Calculated properties

1. TlBiBr4 (space group C2/c): r2SCAN shifted to the HSE06 gap+SOC calculated onset–gap separation (E$_{onset}$ − E$_{gap}$) 0.15 eV, E$_{onset}$ (direct absorption, α = 10/μm) 2.96 eV, α at 589 nm (direct transitions only) 0.00 per μm, ideal solar cell efficiency for a 0.5 μm thick absorber with direct absorption only 7.7 %